Calculated properties

dried a-SiO2 slab with a free OH coverage of 1.4 nm⁻² and strained Si exposed at the surface, C atom (in C5H7O2; bonded to 3 H and C; C-C 1.49 Å) of reacted acetylacetone (enol) (split into C5H7O2 (on Si) and H (on O)), coverage 0.69 per nm²
functional: PBEsol ΔSCF on r²SCAN+rVV10 geometries
remark: its lab check passed, but had no case like this; one small patch, and a learned potential made the glass; the surface is metastable, as it has a lower form; other products may be lower
C 1s BE (vs. E_vac of the adsorbate-free surface, one-point calibration to experiment): 291.02 eV